Calculated properties

At the transition-state theory on rev-vdW-DF2//r²SCAN+rVV10 level, the reaction SiH3Cl(g) → SiH2Cl* + H* (dissociative adsorption; SiH2Cl goes to the Ge atom and H to the Si atom) at the two atoms of one dimer (bare Si and bare Ge) on 2×1 reconstruction of the clean Si(001) surface (2.36 nm² supercell) (remark: r2SCAN+rVV10 missed its lab check on barriers) shows a log10 of the rate constant in s⁻¹ from the adsorbed state at 800 °C of 10.7 and a log10 of the rate constant in s⁻¹ from the adsorbed state at 1000 °C of 10.9.
At the transition-state theory on ωB97M-V//r²SCAN+rVV10 level, the reaction O-H* + GaMe3 → O-GaMe2* + CH4 (first ligand exchange) on hydroxylated α-Al2O3(0001) surface (15.3 bridging OH nm⁻²) (1.37 nm² supercell) (remark: r2SCAN+rVV10 missed its lab check on barriers) shows a log10 of the rate constant in s⁻¹ from the adsorbed state at 100 °C of -2.9, a log10 of the rate constant in s⁻¹ from the adsorbed state at 200 °C of 0.4, a log10 of the rate constant in s⁻¹ from the adsorbed state at 300 °C of 2.6 and a log10 of the rate constant in s⁻¹ from the adsorbed state at 400 °C of 4.2.